Computed values

formula; space group; theory; result
Be2Li2SiTe5; Imm2; r2SCAN; volume per atom 26.3 Å^3/atom
demicheleite-(Cl) (bismuth sulfochloride); Pnma; r²SCAN+rVV10; "min. optical phonon freq. 21 1/cm; highest optical phonon frequency for q → 0 including the nonanalytic term 301 1/cm"
Ca4AsCl5; P-3m1; r2SCAN; total magnetic moment per atom 0.00 μ_B/atom
NaOH·H2O; Pna21; r²SCAN, of the electrons alone, at long wavelengths; "refr. index 1.487; birefringence δ 0.045"